Simulation summary

A nanosheet of ZrSSe (space group P3m1) (2 layers) was studied in rev-vdW-DF2, where its cleavage energy E<sub>cl</sub> equals 0.33 J/m^2.

Within PBE+D3(BJ), a nanosheet of Sn<sub>3</sub>S<sub>2</sub>Se<sub>4</sub> (space group C2/m) (1 layer) is found to have a cleavage energy E<sub>cl</sub> of 0.34 J/m^2.